DFT results

## tetragonal CdHgS2 (space group I-42d), neutral S vacancy defect (Vac(S)), 32-atom supercell
DFT-r2SCAN results
average outward relaxation of the first-neighbor shell around the defect: -0.145 Å
largest displacement of a host atom: 0.817 Å

## hexagonal SrMgCu2 (space group P6_3/mmc), neutral Cu-on-Mg antisite defect (Cu(Mg)), 32-atom simulation cell, with respect to the elemental phases
DFT (LDA) results
remark: doubtful: it includes the strain energy of another functional's geometry
E_f: 0.47 eV

## tetragonal LiZnCdGaSe4 (space group I-4)
DFT-PBEsol results
harmonic average of the effective mass of holes over crystal directions: 0.376 m_0
shear modulus (VRH average): 19.02 GPa
Young's modulus E in the Hill approximation: 50.42 GPa
max. Γ phonon freq. (computed cell): 346.7 cm⁻¹
alloy formation enthalpy from the I-42m parent compounds LiZn2GaSe4 and LiCd2GaSe4: -0.972 meV atom⁻¹
Voigt-Reuss-Hill Poisson ratio ν_VRH: 0.325

## trigonal Cs2Y2S3Te(11-20) slab (space group P3m1), film 10.3 angstroms in thickness
r2SCAN+D3(BJ) results
ionization potential: 3.72 eV

## MoIr3 (space group P63/mmc)
DFT-HSE06 results
remark: doubtful: it includes the strain energy of another functional's geometry
formation enthalpy: -0.39 eV per atom

## tetragonal Mn2Fe3Ni3 (space group P4mm), Pd at the Ni position (Pd(Ni)) (next to 4 Fe, 4 Mn and 4 Ni), 1/12 substitution
DFT-PBEsol results
remark: doubtful
ΔE_sub: 0.27 eV

## orthorhombic HfPd6Zn5 (space group Cmmm)
rev-vdW-DF2 results
remark: doubtful: it includes the strain energy of another functional's geometry
formation enthalpy: -0.62 eV per atom

## MnPt4Fe5 (space group P4/m)
DFT-r2SCAN results
computed E_gap: 0.00 eV

## BaMnN3 (space group Cmcm), (100) surface, 4.2 Å film
DFT-PBEsol results
computed E_gap: 0.00 eV

## monoclinic NbPt7 (space group C2/m), neutral Nb-on-Pt antisite defect (Nb(Pt)) (next to 3 Nb and 9 Pt), 32-atom supercell
optB88-vdW results
density of electronic states g(E) within roughly 0.4 eV on either side of the Fermi level: 0.740 states/eV per atom

## Sr2MgBi2 (space group Cmc21)
DFT-PBEsol results
atomic volume: 34.7 Å³/atom

## monoclinic In4TeSe2S (space group Pm), neutral In-on-Te antisite defect (In(Te)) (site 1 of 2), 32-atom simulation cell, with respect to the elemental phases
HSE06+D3(BJ) results
E_f: 2.47 eV

## tetragonal Mg2Sc3Cu(1 1 0) slab (space group P4/mmm), film 4.6 angstroms in thickness
DFT-r2SCAN results
density of electronic states g(E) within roughly 0.2 eV on either side of the Fermi level: 0.938 states/eV per atom

## orthorhombic InB4Sb5(1 0 0) slab (space group Imm2), film 5.6 angstroms in thickness
DFT-r2SCAN results
density of electronic states g(E) within roughly 0.2 eV on either side of the Fermi level: 0.123 states/eV per atom

## tetragonal WO3 (space group P4/ncc), Pt substituting for W, 1 in 8
DFT-PBEsol results
net spin magnetisation per cell: 2 μ_B
maximum spin magnetic moment on a single atom: 0.495 μ_B

## monoclinic KAuCl4(0 0 1) slab (space group P2_1/c), film 18.1 angstroms in thickness
HSE03 results
E_vac − E_CBM: 4.81 eV

## Y6ScInN8 (space group P2/m), P substituting for N (site 3 of 4), 1 in 16
DFT-r2SCAN results
ΔE_sub: 1.94 eV

## hexagonal Ti2InN (space group P6_3/mmc), Sb at the Ti position (Sb(Ti)), 1/16 substitution
DFT-r2SCAN results
lattice parameter a: 3.083 Å
c-axis length: 14.50 Å
avg. dopant–NN distance (3 neighbors): 2.798 Å
relative change in mean atomic volume: 4.260 %

## GaSb (space group R-3m), neutral Ga-on-Sb antisite, 28-atom cell
DFT-PBEsol results
density of electronic states g(E) within roughly 0.4 eV on either side of the Fermi level: 0.233 states/eV per atom

## Ni6ZnCdO14 (space group R3)
DFT-HSE06 results
computed E_gap: 2.57 eV

## monoclinic BaTa2O6 (space group C2/m)
r2SCAN+D3(BJ)-ATM results
atomic volume: 15.5 Å³/atom

## tetragonal Y4AuAl3 (space group P4/mmm), neutral Y vacancy defect (Vac(Y)) (14-fold site), 32-atom supercell
DFT-r2SCAN results
average outward relaxation of the first-neighbor shell around the defect: -0.073 Å
largest displacement of a host atom: 0.814 Å

## monoclinic TaNbO5 (space group P2_1/m)
HSE06@PBE results
computed E_gap: 4.10 eV

## trigonal V3CoNi2Si3 (space group P3m1), neutral Ni vacancy defect (Va(Ni)) (next to 1 Si and 7 V), 36-atom supercell
DFT-r2SCAN results
average outward relaxation of the first-neighbor shell around the defect: -0.224 Å
largest displacement of a host atom: 0.377 Å

## monoclinic Cu2InAlS2Se2 (space group C2)
DFT-HSE06 results
formation enthalpy: -0.75 eV per atom

## orthorhombic Ca2SnSe4 (space group Pbam)
DFT-r2SCAN results
computed E_gap: 0.46 eV

## tetragonal Zr2MoGe2 (space group P4/mbm)
DFT-r2SCAN results
atomic volume: 17.9 Å³/atom

## V2Rh9Al (space group P4/mmm), Zn substituting for Al, 1 in 4
r2SCAN+SOC results
ΔE_sub: 1.38 eV

## ZrAuZn2 (space group F-43m)
PET-OMat-S (machine-learned potential) results
bulk elastic modulus: 113 GPa

## tetragonal La5SiTe4 (space group I4/m), Ba at the La position (Ba(La)) (next to 2 Si and 4 Te), 1/20 substitution
DFT-PBEsol results
ΔE_sub: 0.29 eV

## GaAlBi2 (space group R3m), (11-20) surface, 6.7 Å film
HISS results
remark: doubtful: it includes the strain energy of another functional's geometry
surface formation energy: 0.49 J/m2

## tetragonal IrCo2Al(1 1 0) slab (space group P4/mmm), film 7.4 angstroms in thickness
DFT-PBEsol results
magnetization M: 0.21 μB per atom